DFT results

According to r²SCAN, substitutional iodine in cubic diamond (C) (remark: the spin is unsure; this charge state isn't settled) has a local magnetic moment on the I atom in charge state +2, within its PAW sphere of 0.17 μ_B, a local magnetic moment on the I atom in charge state 0, within its PAW sphere of 0.18 μ_B and a local magnetic moment on the I atom in charge state -2, within its PAW sphere of 0.04 μ_B.